{"formula": "TiMoS4", "sg": "R3m", "case": "-0.8% uniaxial strain along [1-100]", "xc": "r2SCAN+SOC", "DOS near EF (about ±0.2 eV) [states/eV per atom]": 0.272}
{"formula": "AlGa₄InN₆", "sg": "P3m1, #156", "xc": "r2SCAN", "mean atomic volume [Å³/atom]": 11.9}
{"formula": "Ir₆TiHfSc₄", "sg": "C2/m, #12", "xc": "PBEsol", "polycrystalline longitudinal elastic wave velocity vl [km s⁻¹]": 4.785, "isotropic aggregate VS [km s⁻¹]": 2.501, "Debye temperature from elastic wave velocities [K]": 329.6}
{"formula": "half-Heusler HfRhSb", "sg": "F-43m", "xc": "PBEsol", "mean atomic volume [Å³/atom]": 20.1}
{"formula": "Si₂CSn", "sg": "Fmm2, #42", "case": "-3% biaxial strain in the (010) plane", "xc": "r2SCAN", "remark": "without LO-TO splitting", "highest-frequency Γ mode without LO–TO splitting [1/cm]": 707}
{"formula": "Pb₂ZnMgAs₄", "sg": "I4̄, #82", "case": "on the lattice of MgZnSn2As4", "xc": "HISS", "theoretical direct gap Eg,dir [eV]": 0.601}
{"formula": "PbB2SeS3", "sg": "C2", "xc": "r2SCAN", "formation energy per atom [eV/atom]": -0.50}
{"formula": "Al₂Co₃W", "sg": "P4/mmm, #123", "xc": "r2SCAN", "DOS near EF (about ±0.2 eV) [states/eV per atom]": 0.395}
{"formula": "CsCuC2", "sg": "P4/mmm", "xc": "HSE06", "mean atomic volume [Å³/atom]": 29.1}
{"formula": "PbHgS2", "sg": "P3m1", "xc": "r2SCAN", "me* [m₀]": 0.18}
{"formula": "Y₂CN₂O₂", "sg": "P3̄m1, #164", "xc": "PBEsol", "min. optical phonon freq. at Γ (imag. as negative) [1/cm]": 120.5, "average electronic part of the relative permittivity": 4.121, "polarization-averaged long-wavelength refractive index": 2.030, "ne − no": 0.313}
{"formula": "Co₃Ni₂Pt", "sg": "P4/mmm, #123", "xc": "r2SCAN+rVV10", "formation energy per atom [eV/atom]": 0.00}
{"formula": "CZTSe (Cu₂ZnSnSe₄)", "sg": "I4̄2m, #121", "case": "-0.8% uniaxial strain along [110]", "xc": "r2SCAN", "strain energy Es [meV per atom]": 0.338, "applied uniaxial stress (σ > 0 for tension) [GPa]": -0.595}
{"formula": "CuAu", "sg": "I4₁/amd, #141", "xc": "r2SCAN+D3(BJ)-ATM", "DOS near EF (about ±0.2 eV) [states/eV per atom]": 0.270, "mean Fermi velocity ⟨vF⟩ [10⁵ m/s]": 11.84}
{"formula": "Mg4GaNbO8", "sg": "F-43m", "xc": "TASK", "remark": "doubtful", "me* [m₀]": 3.21}
{"formula": "ZnBaTe₂O₇", "sg": "Ama2, #40", "case": "at 7.5 GPa", "xc": "DD-r2SCANH", "theoretical direct gap Eg,dir [eV]": 4.547}
{"formula": "Ti2SSeTe2", "sg": "P3m1", "xc": "HSE06", "remark": "doubtful: it includes the strain energy of another functional's geometry", "formation energy per atom [eV/atom]": -1.10}
{"formula": "GaVF₆", "sg": "R3̄, #148", "case": "+2.25% biaxial strain in the (0001) plane", "xc": "PBEsol", "mean atomic volume [Å³/atom]": 12.6}
{"formula": "MgRh₃Sr₂", "sg": "R3̄m, #166", "xc": "BEEF-vdW", "mean atomic volume [Å³/atom]": 20.9}
{"formula": "WHf₂SSe₅", "sg": "P3m1, #156", "xc": "r2SCAN+rVV10", "ρ [g/cc]": 7.731, "average distance from each atom to its closest neighbor [Å]": 2.597, "length of lattice vector a [Å]": 3.612, "c [Å]": 18.40, "mean distance between the tungsten site and the 6 closest atoms [Å]": 2.583}
{"formula": "HfSnS2Se2", "sg": "P-3m1", "xc": "PET-MAD-S 1.6+D3(BJ) (machine-learned potential)", "formation energy per atom [eV/atom]": -1.07}
{"formula": "CdPb₃STe₃", "sg": "R3m, #160", "xc": "PET-MAD-S 1.6 (machine-learned potential)", "min. optical phonon freq. at Γ (imag. as negative) [1/cm]": 32.18}
{"formula": "Ga4Te3Se3", "sg": "P1", "case": "at 2 GPa", "xc": "PBEsol", "mean atomic volume [Å³/atom]": 26.1}
{"formula": "YRbSeTe", "sg": "R3m, #160", "xc": "MS2", "harmonic mean of the directional hole effective masses [m₀]": 0.439}
{"formula": "Cu₂Rb₂SSe", "sg": "Amm2, #38", "xc": "r2SCAN", "mean atomic volume [Å³/atom]": 31.5}
{"formula": "GaInMg₄Sb₂N₈", "sg": "Pm, #6", "xc": "r2SCAN", "average electronic part of the relative permittivity": 5.318, "polarization-averaged long-wavelength refractive index": 2.306}
{"formula": "AgYSi", "sg": "P6̄m2, #187", "xc": "AM05", "theoretical energy band gap [eV]": 0.00}
{"formula": "Ni₅SiAs", "sg": "P4/mmm, #123", "case": "-1% uniaxial strain along [001]", "xc": "PBEsol", "min. optical phonon freq. at Γ (imag. as negative) [1/cm]": 149.5}
{"formula": "Pb₂CaTeO₆", "sg": "C2/m, #12", "xc": "PBEsol", "me* [m₀]": 0.39}
{"formula": "Sn₃Pb₇", "sg": "C2/m, #12", "xc": "HSEsol", "theoretical energy band gap [eV]": 0.00}
{"formula": "MgNiP", "sg": "P4/nmm", "xc": "OFR2", "mean atomic volume [Å³/atom]": 13.8}
{"formula": "HfSrF₆", "sg": "R3̄m, #166", "xc": "r2SCAN", "ρ [g/cc]": 5.607, "average distance from each atom to its closest neighbor [Å]": 2.077, "length of lattice vector a [Å]": 7.274, "c [Å]": 7.371, "smallest separation between any hafnium atom and another atom [Å]": 1.997}